amorphous In-Zn-O with In:Zn = 1:1, In atom (bonded to 5 O; 2.55 Å from the defect) at interstitial H (charge -1; as a hydroxyl; nearest metals In at 2.6 Å, Zn at 2.6 Å, In at 2.6 Å, In at 2.9 Å and Zn at 2.9 Å)
functional: LAK on r2SCAN geometries
remark: such values missed their lab check, which had only other elements; a learned potential made the glass; metals trap two of the electrons, and in HSE06 such forms are almost never as stable as charge +1; includes a lasting rearrangement of the glass
C_Q(¹¹⁵In): 275 MHz

amorphous In-Zn oxide (In:Zn = 5:1), In atom (bonded to 5 O; 3.60 Å from the defect) at interstitial H (charge -1; as a hydroxyl; nearest metals Zn at 2.3 Å, Zn at 2.6 Å, In at 2.7 Å, In at 2.7 Å and In at 3.0 Å)
functional: r2SCAN meta-GGA
remark: such values missed their lab check, which had only other elements; a learned potential made the glass; it may ionize in a larger cell; metals trap two of the electrons, and in HSE06 such forms are almost never as stable as charge +1; includes a lasting rearrangement of the glass
C_Q(¹¹⁵In): 147 MHz
asymmetry η_Q of the quadrupole coupling tensor: 0.30

amorphous mixed oxide of indium, gallium and zinc in the atomic proportions 3:1:1, In atom (bonded to 5 O at 2.07 to 2.20 Å), sample 6, generated by quenching, no defect introduced
functional: r2SCAN with semicore states
remark: such values missed their lab check, which had only other elements; a learned potential made the glass
C_Q(¹¹⁵In): 238 MHz

amorphous In-Zn-O with In:Zn = 2:1, In atom (bonded to 6 O at 2.11 to 2.43 Å), sample 4, generated by quenching, no defect introduced
functional: LAK on r2SCAN geometries
remark: such values missed their lab check, which had only other elements; a learned potential made the glass
C_Q(¹¹⁵In): 210 MHz

amorphous In-Ga-O with In:Ga = 2:1, In atom (bonded to 5 O at 2.08 to 2.27 Å), sample 7, generated by quenching, no defect introduced
functional: r2SCAN with semicore states
remark: such values missed their lab check, which had only other elements; a learned potential made the glass
C_Q(¹¹⁵In): -153 MHz

amorphous mixed oxide of indium, gallium and zinc in the atomic proportions 10:1:1, In atom (bonded to 4 O; to 5 O without the defect; 2.61 Å from the defect) at an O vacancy (charge 0; the missing O was bonded to 2 In and 1 Ga; nearest metals In at 1.7 Å, Ga at 1.8 Å, In at 2.6 Å, Zn at 3.7 Å and Ga at 3.8 Å)
functional: LAK on r2SCAN geometries
remark: such values missed their lab check, which had only other elements; a learned potential made the glass
C_Q(¹¹⁵In): -306 MHz

amorphous form of In₂O₃, In atom (bonded to 6 O; 3.76 Å from the defect) at interstitial H (charge -1; as H on metal; nearest metals In at 1.9 Å, In at 2.0 Å, In at 2.9 Å, In at 3.3 Å and In at 3.4 Å)
functional: HSE06 on r2SCAN geometries
remark: such values missed their lab check, which had only other elements; a learned potential made the glass; the structure isn't a minimum in HSE06; usually not the lowest form at this charge
C_Q(¹¹⁵In): -272 MHz

amorphous In-Ga-Zn oxide (In:Ga:Zn = 3:2:1), In atom (bonded to 5 O at 2.08 to 2.31 Å), defect-free, quenched sample 7
functional: r2SCAN with semicore states
remark: such values missed their lab check, which had only other elements; a learned potential made the glass; the sign means little, as η is near 1
C_Q(¹¹⁵In): 276 MHz